DFT results

Formula  Space group  System  Method  Result
monoclinic NbPt2Se4Te2  #12  at the lattice parameters of VPt2Se4Te2  rVV10  D(E) averaged from about 0.2 eV below to about 0.2 eV above EF 0.818 states/eV per atom
tetragonal SrNi2As2 (strontium nickel arsenide)  #139  +1.5% (100) biaxial strain  HSE12s  D(E) averaged from about 0.2 eV below to about 0.2 eV above EF 0.361 states/eV per atom; strain energy 3.918 meV/atom; avg. in-plane stress (+ = tension) 2.250 GPa
orthorhombic intermetallic WNbRuNi  #47  -  HSE06  D(E) averaged from about 0.2 eV below to about 0.2 eV above EF 0.586 states/eV per atom; average Fermi velocity 5.908 10⁵ m/s
orthorhombic GaAl3N3Sb  #38  -  HSE06  D(E) averaged from about 0.2 eV below to about 0.2 eV above EF 0.107 states/eV per atom
orthorhombic TaMoGe2Si2  #38  -  TM  D(E) averaged from about 0.2 eV below to about 0.2 eV above EF 0.276 states/eV per atom
ReIn  P6/mmm  -  SCAN+rVV10  D(E) averaged from about 0.2 eV below to about 0.2 eV above EF 0.335 states/eV per atom
tetragonal intermetallic CoPt2Sn  #123  at the lattice parameters of RhPt2Sn  PBEsol  D(E) averaged from about 0.2 eV below to about 0.2 eV above EF 0.728 states/eV per atom; average Fermi velocity 1.947 10⁵ m/s; spin polarization around the Fermi energy -67.51 %; largest local spin magnetic moment μ_spin 1.083 μB
Nb4B2SnTe  P-6m2  -  HSE06  D(E) averaged from about 0.2 eV below to about 0.2 eV above EF 0.319 states/eV per atom; G_Hill 102.5 GPa; aggregate Young's modulus Y (VRH) 254.5 GPa; C11 269.1 GPa; C12 89.68 GPa; C13 121.0 GPa
trigonal intermetallic MnNi3Ga2  #164  +1.5% (0001) biaxial strain  HSE06  D(E) averaged from about 0.2 eV below to about 0.2 eV above EF 0.371 states/eV per atom; spin polarization around the Fermi energy -40.42 %; largest local spin magnetic moment μ_spin 4.197 μB
ZrAgSn  F-43m  -  LDA  D(E) averaged from about 0.2 eV below to about 0.2 eV above EF 0.657 states/eV per atom; average Fermi velocity 4.358 10⁵ m/s
CuNiCo4  F-43m  -  PBEsol+SOC  D(E) averaged from about 0.2 eV below to about 0.2 eV above EF 1.453 states/eV per atom; largest local spin magnetic moment μ_spin 1.714 μB; maximum on-site orbital magnetic moment (absolute value) 0.080 μB
monoclinic Ge5C3  #8  -1% (001) biaxial strain  HSE06  D(E) averaged from about 0.2 eV below to about 0.2 eV above EF 0.097 states/eV per atom; strain energy 2.493 meV/atom; avg. in-plane stress (+ = tension) -2.928 GPa